DFT results

The recoil ejection of ZnCl2 from the surface of rearranged form of amorphous InGaZnO4 with OH, then modified (added HCl: 6.9 per nm²) (kick along the outward normal to the group ZnCl2 as a whole, which has 2 Zn-Cl bonds to the surface and whose Zn lies 2.13 Å below the highest atom, 1.16 nm² cell at 0 K, one trajectory after a recoil of 2.843 eV) was studied in r2SCAN molecular dynamics (remark: may be off, as the trajectory didn't conserve energy well; a learned potential made the glass), where its ZnCl2 kinetic energy perpendicular to the surface at 343.3 fs equals 0.34 eV.